First-principles data

Within HSE12, a neutral K vacancy (9-fold site) in K7TaAs4 [Pmn21] (24-atom cell) is found to have a net spin magnetisation per cell of 1 μB and a maximum site-projected spin moment of 0.228 μB.
Within DFT (PBEsol), the neutral point defect V_H in PbFCl-type CaClH [#129] (48-atom supercell) is found to have a net spin magnetisation per cell of 1 μB and a maximum site-projected spin moment of 0.051 μB.
Ag substituting for Ca in CaPbHf2O6 [Imm2] (1 in 4) was studied in MGGAC (remark: doubtful: the moment doesn't fit the electron count, so bands are partly filled on this k-mesh), where its net spin magnetisation per cell equals 0.834 μB and its maximum site-projected spin moment equals 0.085 μB.
Se substituting for As in In2Ga2AsSb3 [P3m1] (1 in 4) was studied in DFT-LDA (remark: doubtful), where its net spin magnetisation per cell equals 0.371 μB and its maximum site-projected spin moment equals 0.051 μB.